[SevenNet-l3i5 (machine-learned potential)] ScInGa2O6 (R3, no. 146), +0.8% biaxial strain in the (0001) plane: cell volume per atom = 11.4 Å3/atom
[GGA-PBE] strontium titanium oxide (Imma, no. 74), -2.4% biaxial strain in the (001) plane, other dimensions held: calculated bandgap = 2.01 eV; vs measured: unstrained SrTiO3 (Pm-3m): band gap 3.2 eV (bulk)
[GGA-PBEsol] Ti2MoRu (P2/m, no. 10), on the lattice of Ti2MoFe: D(E) averaged from about 0.2 eV below to about 0.2 eV above E_F = 0.962 states/eV per atom, average Fermi velocity = 3.954 10⁵ m/s
[r²SCAN] InGaPAs (P3m1, no. 156), +2.4% biaxial strain in the (0001) plane, other dimensions held: E_strain = 12.76 meV/atom, average in-plane stress (tensile positive) = 3.416 GPa